Simulation summary

We ran DFT-LDA on a two-dimensional structure of SeTeV (space group P3m1) (3 layers) (remark: doubtful) and found that its WF is 5.30 eV.
When a neutral As vacancy (next to 1 Ga and 3 In) in InGaPAs (space group Cm) (36-atom cell, from the pure elements) is calculated with PET-OMAD-S (machine-learned potential), the defect formation energy is 2.01 eV.